chalcopyrite CdP2Sn, temperature: 900, bands: hse06, doping: 19 by Boltzmann transport at a constant relaxation time (r2SCAN's bands fitted to HSE06's, with spin-orbit coupling) -> CRTA Seebeck coefficient α at n_h = 10¹⁹ cm⁻³ and T = 900 K 472 μV/K, hole conductivity effective mass at 900 K and a carrier concentration of 10¹⁹ cm⁻³ 0.55 m_e, N_v*K* for 10¹⁹ holes/cm³ at T = 900 K 3.7, power factor S²σ at optimal hole doping at 900 K for a relaxation time of 10 fs 67.4 μW/(cm K²), best-axis power factor S²σ at optimal hole doping at 900 K for a relaxation time of 10 fs 67.7 μW/(cm K²), ratio of the maximum p-type power factor along the best axis to the worst-axis power factor at the same carrier concentration and 900 K 1.0
ordered In0.75Ga0.25N [No. 8], temperature: 900, bands: hse06, doping: 19 by Boltzmann transport at a constant relaxation time (r2SCAN's bands fitted to HSE06's, with spin-orbit coupling) -> CRTA Seebeck coefficient α at n_h = 10¹⁹ cm⁻³ and T = 900 K 556 μV/K, hole conductivity effective mass at 900 K and a carrier concentration of 10¹⁹ cm⁻³ 1.54 m_e, N_v*K* for 10¹⁹ holes/cm³ at T = 900 K 2.1, power factor S²σ at optimal hole doping at 900 K for a relaxation time of 10 fs 59.3 μW/(cm K²), best-axis power factor S²σ at optimal hole doping at 900 K for a relaxation time of 10 fs 63.1 μW/(cm K²), ratio of the maximum p-type power factor along the best axis to the worst-axis power factor at the same carrier concentration and 900 K 1.2
stannite Cu2HgGeTe4 [I-42m], temperature: 900, bands: hse06, doping: 19 by Boltzmann transport at a constant relaxation time (r2SCAN's bands fitted to HSE06's, with spin-orbit coupling) -> CRTA Seebeck coefficient α at n_h = 10¹⁹ cm⁻³ and T = 900 K 54 μV/K, hole conductivity effective mass at 900 K and a carrier concentration of 10¹⁹ cm⁻³ 0.48 m_e, N_v*K* for 10¹⁹ holes/cm³ at T = 900 K 1.7, power factor S²σ at optimal hole doping at 900 K for a relaxation time of 10 fs 34.3 μW/(cm K²), best-axis power factor S²σ at optimal hole doping at 900 K for a relaxation time of 10 fs 34.4 μW/(cm K²), ratio of the maximum p-type power factor along the best axis to the worst-axis power factor at the same carrier concentration and 900 K 1.0
GaLaOSe2 [No. 29], temperature: 900, bands: hse06, doping: 19 by Boltzmann transport at a constant relaxation time (r2SCAN's bands fitted to HSE06's, with spin-orbit coupling) -> CRTA Seebeck coefficient α at n_h = 10¹⁹ cm⁻³ and T = 900 K 429 μV/K, hole conductivity effective mass at 900 K and a carrier concentration of 10¹⁹ cm⁻³ 1.28 m_e, N_v*K* for 10¹⁹ holes/cm³ at T = 900 K 0.6, power factor S²σ at optimal hole doping at 900 K for a relaxation time of 10 fs 19.8 μW/(cm K²), best-axis power factor S²σ at optimal hole doping at 900 K for a relaxation time of 10 fs 28.6 μW/(cm K²), ratio of the maximum p-type power factor along the best axis to the worst-axis power factor at the same carrier concentration and 900 K 7.8